Q: What does HSE give for Bi4Lu2O9 in No. 12?
A: The calculated band gap is 1.94 eV.

Q: What does HSE give for HfTi2PdNi3P4 in Pm (at 6 GPa)?
A: The density of states within about 0.4 eV of the Fermi level is 0.166 states/eV per atom.

Task: estimate the GGA-PBEsol result for Ru5Ge in No. 65.
Answer: volume 13.6 Å³ per atom

Task: estimate the EAM (force field) result for Pd7Ta in No. 139 (+3% (110) biaxial strain).
Answer: energy relative to the unstrained cell 18.17 meV/atom and mean in-plane stress, positive in tension 6.173 GPa

Task: estimate the mBEEF result for Ba2Rh2Zn in Immm (remark: doubtful: it includes the strain energy of another functional's geometry).
Answer: formation energy -0.31 eV per atom

Q: What does GGA-PBEsol give for TiMoPtSi3 in Amm2 (-1.2% uniaxial strain along [001])?
A: The lattice constant a is 3.277 Å, the lattice constant b is 4.052 Å, the lattice constant c is 12.84 Å, the density is 8.240 g/cm³, the mean distance to the nearest neighbour is 2.523 Å and the shortest distance from Pt to its first shell of neighbours is 2.368 Å.

Task: estimate the LDA result for Ni9PtFe2 in No. 123.
Answer: formation energy -0.06 eV per atom

Task: estimate the SevenNet-0 (machine-learned potential) result for Nb2SrO6 in No. 162 (remark: without LO-TO splitting).
Answer: highest zone-center phonon 708 cm⁻¹

Q: What does PET-OMat-S (machine-learned potential) give for ZnRhCa2O6 in No. 12 (under an applied pressure of 2.5 GPa)?
A: The volume is 11.7 Å³ per atom.

Task: estimate the HSE result for Al2Cu3Sr in No. 191.
Answer: formation energy -0.21 eV per atom

Task: estimate the GGA-PBEsol result for UV2 in P6/mmm.
Answer: volume 15.7 Å³ per atom

Q: What does mBEEF give for Ir4RuCr4 in No. 44 (remark: doubtful: it includes the strain energy of another functional's geometry)?
A: The formation energy is 0.07 eV per atom.